Calculated properties

MACE-MPA-0 (machine-learned potential) predicts that ordered Hf₀.₅Ti₁.₅Al (space group #164) has a K0 of 137 GPa.
r²SCAN gives Cs₂KMoBr₆ (space group #225) a formation energy per atom of -1.68 eV/atom.
r²SCAN+D3(BJ)-ATM predicts that NaKInGaF₆ (space group #216) has an average volume per atom of 14.2 Å³/atom.
HSE06+D3 gives Li₂TeIBr₅ (space group #8) an average volume per atom of 29.9 Å³/atom.
TASK gives Ba3SrBr4I4 (space group I4mm) a reciprocal of the direction-averaged inverse hole effective mass of 1.147 m₀.
PBEsol gives Mg2AsH (space group R-3m) a single-crystal elastic constant C33 of 88.10 GPa, a single-crystal elastic constant C44 of 10.90 GPa, a VRH Poisson's ratio of 0.294, a polycrystalline longitudinal sound velocity of 5.428 km/s, a transverse acoustic velocity vT in polycrystalline form of 2.930 km/s and an elastic Debye temperature θD of 348.1 K.
SCAN+rVV10 predicts that Sr₂CuO₄ (space group #139) has an average volume per atom of 12.9 Å³/atom.
PBEsol predicts that Ni3InSn2 (space group Cmmm) has an average volume per atom of 16.8 Å³/atom.